formula; space group; system; theory; remark; ionization energy [eV]
Pb2 Se3 Sn1; Cmmm, no. 65; (100)-oriented surface, 9.1 Å thick; HISS; -; 4.5
Rb2 Se2 Te1; Cmc2₁, no. 36; (110)-oriented surface, 6.3 Å thick; N12-SX; -; 4.0
Cd1 S1 Te2 Zn2; Imm2, no. 44; (100)-oriented surface, 12.6 Å thick; PBEsol; -; 5.3
Ge2 Si1; C2, no. 5; (001)-oriented surface, slab thickness 12.1 Å, H-passivated; HSE06; -; 5.4
Bi1 Cu1 O2; C2/m, no. 12; (010)-oriented surface, 3.6 Å thick; HSE06; -; 5.5
Sb5 Sc1 Y4; I4/m, no. 87; (100)-oriented surface, 4.8 Å thick; HSE06; -; 4.5
ordered Mg₀.₅Cd₀.₂₅Hg₀.₂₅Se; Cm, no. 8; (010)-oriented surface, 4.3 Å thick; PBEsol; -; 6.0
I1 K2 O6 Y1; Fm3̄m, no. 225; (110)-oriented surface, 8.7 Å thick; r²SCAN+D3(BJ); -; 5.7
Cu2 S4 Tl2 Zr1; C2/m, no. 12; (010)-oriented surface, 7.4 Å thick; HSE06; -; 5.6
Pt4S3Se5; -; Bi substituting for Pt (site 4 of 4) in a sheet, 8.33% Bi; r²SCAN; doubtful; 5.2
Ag3 K1 Te2; C2/m, no. 12; (110)-oriented surface, 8.6 Å thick; PBEsol+D3(BJ); -; 4.0
Ba1 Bi2 O4; C2/m, no. 12; free-standing 2D crystal, number of layers: 2; r²SCAN+D4; -; 4.8
Ag1 P2 Sc1 Se6; -; S-on-Se substitution in a sheet, 1 of 18 replaced; HSE06; -; 6.4
Cs1 H2 K1 Pd1; I4mm, no. 107; (110)-oriented surface, 9.0 Å thick; HSE06; -; 3.3
ordered In₀.₅Ga₀.₅P; R3̄m, no. 166; (112̄0)-oriented surface, 9.9 Å thick; HISS+SOC; -; 5.4
Ca2 Cd1 O3; P3̄m1, no. 164; (101̄0)-oriented surface, 11.7 Å thick; HSE06; -; 4.0